DFT results

[HSE06] Ir5Rh4 in No. 139, (001) slab, film 5.7 angstroms in thickness (remark: doubtful: it includes the strain energy of another functional's geometry): surface energy = 3.09 J m-2